Compound, Symmetry, Case, Method, Maximum dynamically screened moment of a d shell in the paramagnetic state [μB], Largest instantaneous d-electron local moment [μB], QP mass enhancement
Cu₃CdZn₂S₆, #156, -, PBEsol+DMFT, 0.011, 0.337, 1.002
Nd₂Ru₂GeSi, #99, at 4 GPa, PBEsol+DMFT, 0.058, 1.455, 1.049